Simulation summary

## ordered In0.25Ga0.5Al0.25P [P-42m], biaxial ε∥ = +0.5%, (001) plane
DFT (PBEsol) results
E_strain: 0.323 meV atom⁻¹
⟨σ∥⟩ (tension positive): 0.590 GPa

## S [Cmcm]
r2SCAN+D3(BJ) results
lowest zone-center optical phonon frequency (negative if imaginary): 62.52 cm-1